With r²SCAN, we obtain for an intact Si–O bond close to the SiO2/Ge(001) interface (1.8 Å into the amorphous SiO2 from interface 1, total charge 0, reaction: Si-O + H2 → Si-H + H-O) (remark: one path at one site in one model; may include a change elsewhere in the stack; only H's modes are counted; not checked against measurements) a ZPE correction to Ea,fwd with ordinary hydrogen (protium) of 0.074 eV, a ZPE correction to the forward barrier (D) of 0.053 eV, a ΔZPE of the reverse barrier with hydrogen of -0.132 eV, a zero-point vibrational energy correction to the reverse activation barrier, deuterium isotope of -0.094 eV, a ZPE(final state) − ZPE(initial state), H isotope of 0.206 eV and a ZPE correction to the reaction energy (D) of 0.146 eV.